PdGeS (Pca2₁, orthorhombic), P-on-Ge substitution (P_Ge), 1 in 8 | HSE | computed widest gap near the Fermi level: 0.419 eV | computed gap between filled and empty levels: 0.000 eV
Rb2NaAs (P63/mmc) | DD-RSH-CAM | computed widest gap near the Fermi level: 0.912 eV | computed gap between filled and empty levels: 0.912 eV
CaMg₂MnSe₄ (Fmmm, orthorhombic), neutral vacant Mn site (Va_Mn), 32-atom cell | DSH | computed widest gap near the Fermi level: 1.467 eV | computed gap between filled and empty levels: 0.363 eV | net spin moment of the cell: 3 μB | largest spin moment on one atom: 4.705 μB
LaSAt (R-3m, rhombohedral), As-on-S substitution (As_S), 1 in 8 | optB88-vdW | computed widest gap near the Fermi level: 1.631 eV | computed gap between filled and empty levels: 0.262 eV
Pb3S2Se (P4/mmm), Al substituting for Pb (next to 5 S and 1 Se), 1 in 12 | HSE (remark: doubtful: the cells may differ in a second way, such as a distortion that only some of them made, so their differences needn't come from the stated change) | computed widest gap near the Fermi level: 0.979 eV | computed gap between filled and empty levels: 0.000 eV
Fr₂NaFeCl₆ (Fm-3m, cubic) | B3LYP | computed widest gap near the Fermi level: 3.164 eV | computed gap between filled and empty levels: 3.164 eV | largest spin moment on one atom: 4.114 μB
MgCdSSe (P3m1, trigonal), Sb-on-S substitution (Sb_S) (next to 3 Cd and 1 Mg), 1 in 8 | M11 | computed widest gap near the Fermi level: 2.071 eV | computed gap between filled and empty levels: 0.000 eV | net spin moment of the cell: 1 μB | largest spin moment on one atom: 0.453 μB
Ca₂B₂SiO₇ (P-42₁m, tetragonal), S-on-O substitution (S_O) (next to 2 B), 1 in 28 | DSH | computed widest gap near the Fermi level: 7.680 eV | computed gap between filled and empty levels: 7.680 eV
Al₂B₅N₇ (C2, monoclinic) | HSE | computed widest gap near the Fermi level: 4.960 eV | computed gap between filled and empty levels: 4.960 eV
SrPdF₆ (R-3m, rhombohedral), O-on-F substitution (O_F), 1 in 24 | HSE | computed widest gap near the Fermi level: 3.709 eV | computed gap between filled and empty levels: 3.709 eV | net spin moment of the cell: 1 μB | largest spin moment on one atom: 0.844 μB
Zn₇SSe₆ (Imm2, orthorhombic), neutral Zn self-interstitial (Znᵢ), 28-atom cell | DD-r²SCANH | computed widest gap near the Fermi level: 1.375 eV | computed gap between filled and empty levels: 1.262 eV
ordered AlSb₀.₇₅P₀.₂₅ (P-43m, cubic), Si-on-Sb substitution (Si_Sb), 16.7% Si | TASK | computed widest gap near the Fermi level: 1.323 eV | computed gap between filled and empty levels: 0.000 eV